{"compound": "HfTiNiW₃", "space_group": "R3m", "method": "r2SCAN meta-GGA", "mean density of states in a window of roughly ±0.4 eV centred on EF [states/eV per atom]": 1.000, "highest phonon frequency at q = 0 for the cell used in the calculation [1/cm]": 303.1, "ΔH_mix relative to HfTiNi₄ (F-43m) and HfTiW₄ (F-43m) [meV per atom]": 135.8}
{"compound": "MgInZr8Ag2", "space_group": "I4/mmm", "method": "HISS", "mean density of states in a window of roughly ±0.4 eV centred on EF [states/eV per atom]": 0.491}
{"compound": "ordered In₀.₃₇₅Al₀.₆₂₅P₀.₇₅Sb₀.₂₅", "space_group": "R3m", "method": "DFT-LDA", "mean density of states in a window of roughly ±0.4 eV centred on EF [states/eV per atom]": 0.093}
{"compound": "Au₂Ni₃AgIn₂", "space_group": "C222", "method": "DFT (PBEsol)", "mean density of states in a window of roughly ±0.4 eV centred on EF [states/eV per atom]": 0.666, "polycrystalline shear modulus in the Voigt-Reuss-Hill approximation [GPa]": 29.20, "isotropic Young's modulus in the Voigt–Reuss–Hill (VRH) scheme [GPa]": 82.38, "highest phonon frequency at q = 0 for the cell used in the calculation [1/cm]": 206.2, "ΔH_mix relative to AuAg₂In (I-4m2) and AuNi₂In (I-4m2) [meV per atom]": 45.99, "Poisson's ratio (Voigt–Reuss–Hill average)": 0.410}
{"compound": "HfVN₂", "space_group": "P-6", "system": "fixed NbVN₂ cell", "method": "r2SCAN meta-GGA", "mean density of states in a window of roughly ±0.4 eV centred on EF [states/eV per atom]": 0.594}
{"compound": "Sr2MgAl2In", "space_group": "Cm", "method": "r²SCAN+SOC", "mean density of states in a window of roughly ±0.4 eV centred on EF [states/eV per atom]": 0.419}
{"compound": "Nb₄PdIn", "space_group": "P2/m", "method": "HSEsol+SOC", "mean density of states in a window of roughly ±0.4 eV centred on EF [states/eV per atom]": 0.477}
{"compound": "Sc2Sb", "space_group": "P4/nmm", "method": "r²SCAN+D3(BJ)+SOC", "mean density of states in a window of roughly ±0.4 eV centred on EF [states/eV per atom]": 0.783}
{"compound": "Li₃Lu₃Zn₂Ag", "space_group": "P-62m", "method": "WC", "mean density of states in a window of roughly ±0.4 eV centred on EF [states/eV per atom]": 0.838}
{"compound": "Hf₂TiZr₆Ag₃", "space_group": "Cmmm", "system": "(001) in-plane biaxial strain of -1.5%", "method": "r2SCAN meta-GGA", "mean density of states in a window of roughly ±0.4 eV centred on EF [states/eV per atom]": 0.826, "strain energy [meV per atom]": 3.395, "⟨σ∥⟩ (tension positive) [GPa]": -1.828}
{"compound": "Cd6S3Se2Te", "space_group": "C2/m", "method": "DFT (PBEsol)", "mean density of states in a window of roughly ±0.4 eV centred on EF [states/eV per atom]": 0.192, "polycrystalline shear modulus in the Voigt-Reuss-Hill approximation [GPa]": 31.35, "isotropic Young's modulus in the Voigt–Reuss–Hill (VRH) scheme [GPa]": 82.20, "Poisson's ratio (Voigt–Reuss–Hill average)": 0.311, "longitudinal sound velocity vl (polycrystalline) [km s⁻¹]": 4.124, "aggregate shear-wave velocity VS [km s⁻¹]": 2.160}
{"compound": "TaV2N3", "space_group": "P63mc", "method": "MS1", "mean density of states in a window of roughly ±0.4 eV centred on EF [states/eV per atom]": 0.475}